Simulation summary

an O vacancy near the interface of amorphous ZrO2 on amorphous Al2O3, 1.9 Å into the amorphous Al2O3 from interface 1; HISS (remark: one site in one model; includes a wider rearrangement of the stack; a lower structure may be missing; the same calculation in HSE06 missed its lab check); defect level (+2/0) above EV of a-ZrO₂ 5.25 eV